DFT results

Formula, Space group, Theory, Formation energy per atom [eV atom⁻¹]
ZrPt2Si2, P4/nmm, r2SCAN, -1.0
Ba2CdZnAs2F2, P-4m2, r2SCAN, -2.1